Formula	Space group	System	Functional	Remark	Calculated bandgap energy [eV]
Ca₂MgAsSb	Cmc2₁, no. 36	-	HSE	-	1.67
RaWF₆	R-3m, no. 166	(11-20) surface plane, 11.4 Å thick film	r²SCAN	doubtful: the gap is so narrow that the bands may be crossed or inverted	0.08
NiCu₂Al	I-4m2, no. 119	(100) surface plane, 7.2 Å thick film	HSE	-	0.00
Ba₄PtAg₂	C2/m, no. 12	(110) surface plane, 9.0 Å thick film	r2SCAN+D3(BJ)-ATM	-	0.00